DFT results

crystal; space group; system; theory; result
CeN; Fm-3m; -0.5% biaxial strain in the (111) plane; r2SCAN; "mean Fermi velocity 2.366 10⁵ m/s; energy relative to the unstrained cell 0.894 meV/atom; mean in-plane stress, positive in tension -1.426 GPa"
monoclinic MnFe₄; C2/m, #12; +1.2% (001) biaxial strain; MEAM (force field); volume 12 Å³ per atom
α-KrF₂; -; -; vdW-DF2; mean electron effective mass 1.02 electron masses
orthorhombic In₂AlAsSb₂; F222, #22; under uniaxial strain of +3% in the [001] direction; PBEsol; volume 24 Å³ per atom